DFT results

aqueous species Zr(H3SiO4)(OH)4(H2O)⁻, distorted octahedral, singlet, ligand bound by 1 O, protonated at O ×3; ligand, in any protonation state: silicate by B3LYP-D4/C-PCM with no outer waters => distance between zirconium and the coordinating oxygen of the ligand 2.100 Å, minimum Zr–OH bond distance 2.027 Å, longest Zr–O(hydroxide) bond length 2.126 Å, distance between zirconium and the coordinated water oxygen 2.460 Å